DFT results

At the DFT-r2SCAN level, K2CuAlP2 (P42/m) (temperature: 300, doping: 20) shows a conductivity mass with 10²⁰ electrons per cm³ at 300 K of 0.73 mₑ, a complexity factor with 10²⁰ electrons per cm³ at 300 K of 2.1, a peak power factor with electrons at 300 K for 10 fs along the best axis of 13.0 μW/(cm K²), a conductivity mass with 10²⁰ holes per cm³ at 300 K of 1.17 mₑ, a complexity factor with 10²⁰ holes per cm³ at 300 K of 2.1 and a peak power factor with holes at 300 K for 10 fs along the best axis of 24.8 μW/(cm K²).
According to r²SCAN with spin-orbit coupling, hexagonal ZnRbAs (P6_3/mmc) (temperature: 300, doping: 20) has a conductivity mass with 10²⁰ electrons per cm³ at 300 K of 0.23 mₑ, a peak power factor with electrons at 300 K for 10 fs of 1.5 μW/(cm K²), a peak power factor with electrons at 300 K for 10 fs along the best axis of 1.9 μW/(cm K²), a conductivity mass with 10²⁰ holes per cm³ at 300 K of 0.49 mₑ, a peak power factor with holes at 300 K for 10 fs of 5.2 μW/(cm K²) and a peak power factor with holes at 300 K for 10 fs along the best axis of 7.7 μW/(cm K²).
According to r²SCAN with spin-orbit coupling, rhombohedral Sn2SrSb2 (R-3m) (temperature: 300, doping: 20) has a conductivity mass with 10²⁰ electrons per cm³ at 300 K of 0.23 mₑ, a peak power factor with electrons at 300 K for 10 fs of 19.3 μW/(cm K²), a peak power factor with electrons at 300 K for 10 fs along the best axis of 25.0 μW/(cm K²) and a conductivity mass with 10²⁰ holes per cm³ at 300 K of 0.28 mₑ.
At the DFT-r2SCAN level, CsSn (C2/c) (temperature: 300, doping: 20) shows a conductivity mass with 10²⁰ electrons per cm³ at 300 K of 0.63 mₑ, a complexity factor with 10²⁰ electrons per cm³ at 300 K of 3.4, a peak power factor with electrons at 300 K for 10 fs along the best axis of 13.0 μW/(cm K²), a conductivity mass with 10²⁰ holes per cm³ at 300 K of 3.02 mₑ, a complexity factor with 10²⁰ holes per cm³ at 300 K of 0.9 and a peak power factor with holes at 300 K for 10 fs along the best axis of 10.1 μW/(cm K²).